Formula & Space group & Theory & Remark & Result \\
\hline
LaOCl(001) contacted by NiSi(001) & - & r2SCAN+rVV10 with HSE06 band edges & this method failed a lab check: a barrier's change between two metals on one substrate & Schottky barrier Φ_n 1.73 eV; Schottky barrier Φ_p 3.87 eV \\
tetragonal PrCuAl3 & No. 107 & DFT (r2SCAN) & - & mean atomic volume 19.1 Å^3/atom \\
Fm-3m K2Pt(111) on P63/mmc Al5C3N(0001) & - & r2SCAN+rVV10 & - & work of separation per unit area 0.397 J m⁻²; shortest nearest-neighbour distance across the interface 2.57 Å; interfacial dipole -1.56 eV \\
K3Sb(0001)/Bi2Te3(0001) junction & - & r2SCAN+rVV10 & - & work of separation per unit area 0.438 J m⁻²; shortest nearest-neighbour distance across the interface 3.40 Å; interfacial dipole -2.11 eV \\
SrCu2S2 & I41/amd & DFT (r2SCAN) & - & shear modulus μ 17 GPa; Young's modulus of elasticity 46 GPa \\
Pm-3m TmTl(110) on P-3m1 SrZn2As2(0001) & - & r2SCAN+rVV10 & this method failed a lab check: work of separation & work of separation per unit area 1.59 J m⁻² \\
SnF4(001)/Ge(100) heterointerface & - & r2SCAN+rVV10 with HSE06 band edges & - & valence band discontinuity ΔE_v (positive if higher in SnF4) -6.03 eV; conduction band discontinuity ΔE_c (positive if higher in SnF4) -1.15 eV \\
GaS monolayer/Cr(110) & - & r2SCAN+rVV10 with HSE06 band edges & this method failed a lab check: a barrier's change between two contacts, against spectra & Schottky barrier Φ_n 0.876 eV; Schottky barrier Φ_p 2.40 eV \\
Sc6Ni16Ge7 & Fm-3m & DFT (r2SCAN) & - & incompressibility 162 GPa \\
NiSi deposited on InP(100) & - & r2SCAN with HSE06 band edges & this method failed a lab check: a barrier's change between two contacts on one III–V crystal; this method failed a lab check: a barrier's change between two nitrides or other such compounds on Si or Ge & Schottky barrier Φ_n 0.391 eV; Schottky barrier Φ_p 0.945 eV \\
LaSb5O12(10-14) contacted by Cu(110) & - & r2SCAN+rVV10 with HSE06 band edges & this method failed a lab check: a barrier's change between two metals on one substrate & Schottky barrier Φ_n 1.50 eV; Schottky barrier Φ_p 3.21 eV \\
Ca(111)/Ti2N(111) (anti-rutile structure) interface & - & r2SCAN+rVV10 & - & interface separation energy 1.46 J m⁻²; adhesion work (no more than twice the surface energy of the metal) 1.12 J m⁻²; Young–Dupré contact angle 0 °; interface spacing 2.55 Å \\
SrCaSi(100) contacted by TiN(100) & - & r2SCAN+rVV10 with HSE06 band edges & this method failed a lab check: a barrier's change between two metals on one substrate & Schottky barrier Φ_n 0.665 eV; Schottky barrier Φ_p 0.177 eV \\
amorphous Al2O3 with a Nb3Al metal gate & - & DFT (r2SCAN) & a learned potential made the glass; this method failed a lab check: effective work function on HfO₂ & gate electrode EWF 3.92 eV \\
P42/mnm SnO2(100) on Fd-3m Ge(110) & - & r2SCAN+rVV10 & - & work of separation per unit area 1.56 J m⁻²; shortest nearest-neighbour distance across the interface 1.82 Å; interfacial dipole 1.07 eV \\
I4/mmm VNi3(001) on P-4m2 AlInAs2(100) [zincblende (110)] & - & r2SCAN+rVV10 & - & shortest nearest-neighbour distance across the interface 2.24 Å; interfacial dipole 0.228 eV \\
β-Al1.5In0.5O3/β-In0.25Ga1.75O3 on β-Ga2O3(010) & - & a dielectric-dependent hybrid+SOC & this method failed a lab check: barrier for holes & valence band discontinuity ΔE_v (positive if higher in β-Al1.5In0.5O3) -0.160 eV \\
Nd2S3(101) contacted by CrSb(10-10) & - & r2SCAN+rVV10 with HSE06 band edges & this method failed a lab check: a barrier's change between two metals on one substrate; 4f levels left out & Schottky barrier Φ_n 0.303 eV; Schottky barrier Φ_p 1.13 eV \\
AlF3(11-20) contacted by VB2(10-11) & - & r2SCAN+rVV10 with HSE06 band edges & this method failed a lab check: a barrier's change between two metals on one substrate & Schottky barrier Φ_n 2.61 eV; Schottky barrier Φ_p 8.14 eV \\
β-In0.5Al1.5O3–β-Al0.25In0.5Ga1.25O3 heterointerface, coherently strained to (010)-oriented β-Ga2O3 & - & a dielectric-dependent hybrid+SOC & - & conduction band discontinuity ΔE_c (positive if higher in β-Al0.25In0.5Ga1.25O3) -1.12 eV; calculated band gap E_g of β-In0.5Al1.5O3 6.08 eV; calculated band gap E_g of β-Al0.25In0.5Ga1.25O3 4.58 eV \\
BAsO4(100)/Ca4P2O(001) junction & - & r2SCAN+rVV10 & - & work of separation per unit area 0.411 J m⁻²; shortest nearest-neighbour distance across the interface 2.39 Å; interfacial dipole 1.17 eV \\
TlCl(100)/Cu2ZnSnS4(001) heterointerface, lattice match 2 & - & r2SCAN+rVV10 with HSE06 band edges & - & valence band discontinuity ΔE_v (positive if higher in TlCl) -0.792 eV; conduction band discontinuity ΔE_c (positive if higher in TlCl) 0.144 eV \\
P-62m Yb3Si5(10-10) on I4/mmm La2O2Te(101) & - & r2SCAN+rVV10 with HSE06 band edges & this method failed a lab check: a barrier's change between two metals on one substrate & Schottky barrier Φ_n 1.62 eV; Schottky barrier Φ_p 0.996 eV \\
Pt(100)/Sc5Si3(10-10) junction & - & r2SCAN+rVV10 & - & work of separation per unit area 5.31 J m⁻²; shortest nearest-neighbour distance across the interface 2.35 Å; work function difference (Pt minus Sc5Si3) 2.69 eV \\